Simulation summary

r²SCAN gives AlScY2 (#44) a rigidity modulus of 38.3 GPa, a modulus of elasticity in tension of 93.2 GPa, a Poisson's ratio ν of 0.22, a density of 3.94 g/cc, a bulk modulus of 54.7 GPa and a universal anisotropy factor A_U of 0.80.